r²SCAN run on GeINaO6 (0001) (space group P312) finished: surface energy σ = 0.41 J/m2
r²SCAN run on chlormanganokalite (Cl6K4Mn), (10-11) facet finished: surface energy σ = 0.25 J/m2
r²SCAN run on O9Sr3W2 (111) (space group C2/c) finished: surface energy σ = 0.73 J/m2
r²SCAN run on Ca3Ga3Li (10-1) (space group C2/m) finished: surface energy σ = 0.67 J/m2
r²SCAN run on Al8P7Sb (311) (space group F-43m) finished: surface energy σ = 1.17 J/m2
r²SCAN run on SrTi2O5 (space group C2), (20-1) surface finished: surface energy σ = 1.02 J/m2
r2SCAN+rVV10 run on Ge4SeSnTe4 (10-14) (space group R3m) finished: surface energy σ = 0.46 J/m2
r²SCAN run on HfIrSn (10-11) (space group P-62m) finished: surface energy σ = 1.47 J/m2
r2SCAN+rVV10 run on SrGaGe (space group P63/mmc), (0001) surface finished: surface energy σ = 0.99 J/m2
r²SCAN run on O6SrTa2 (310) (space group Pbcn) finished: surface energy σ = 1.15 J/m2
r2SCAN+rVV10 run on MgSnP2 (space group I-42d), (110) surface finished: surface energy σ = 0.91 J/m2
r²SCAN run on C5Fe11Mo6 (201) (space group C2/m) finished: surface energy σ = 2.51 J/m2
r2SCAN+rVV10 run on tetragonal scheelite BiVO4 (space group I41/a), (114) surface finished: surface energy σ = 0.70 J/m2
r²SCAN run on AlTaZn2 (221) (space group P4/mmm) finished: surface energy σ = 2.07 J/m2
r²SCAN run on LiSc3Rh4 (space group R-3m), (0001) surface finished: surface energy σ = 1.72 J/m2
r²SCAN run on CrNaP2S6 (101) (space group P2_1/c) (remark: perhaps lowered by a distortion) finished: surface energy σ = 0.15 J/m2
r²SCAN run on Al4ErNi (150) (space group Cmcm), no spin finished: surface energy σ = 1.55 J/m2
r²SCAN run on Ag17Cu23 (01-1) (space group P1) finished: surface energy σ = 1.22 J/m2
r2SCAN+rVV10 run on Fe2C (space group Pnnm), (111) surface finished: surface energy σ = 2.38 J/m2
r²SCAN run on P3Pd4Sr2 (114) (space group I-4m2) finished: surface energy σ = 0.92 J/m2
r²SCAN run on Tb3In5S12 (space group P21/m), (001) surface finished: surface energy σ = 0.49 J/m2
r2SCAN+rVV10 run on GeIn2N4Zn (101) (space group I-42m) finished: surface energy σ = 2.16 J/m2
r²SCAN run on M′-type NdO4Ta (010) finished: surface energy σ = 0.82 J/m2
r2SCAN+rVV10 run on AsTe3 (11-26) (space group R-3m) finished: surface energy σ = 0.22 J/m2
r²SCAN run on MnPd3Ge2 (space group Pnma), (111) surface finished: surface energy σ = 1.20 J/m2
r²SCAN run on Cu2GaHf (10-10) (space group P6_3/mmc) finished: surface energy σ = 1.96 J/m2
r²SCAN run on BaSn2Zn2 (110) (space group P4/nmm) finished: surface energy σ = 0.69 J/m2
r²SCAN run on Bi2SrZn (112) (space group I4/mmm) finished: surface energy σ = 0.55 J/m2
r²SCAN run on Ca2O10Si2TiZr (110) (space group P-1) finished: surface energy σ = 0.85 J/m2
r2SCAN+rVV10 run on Cd4STe3 (114) (space group P-4m2) finished: surface energy σ = 0.38 J/m2
r²SCAN run on C6Nb5Zr (131) (space group C2/m) finished: surface energy σ = 1.59 J/m2
r²SCAN run on NdRhCu (space group Pnma), (101) surface finished: surface energy σ = 1.21 J/m2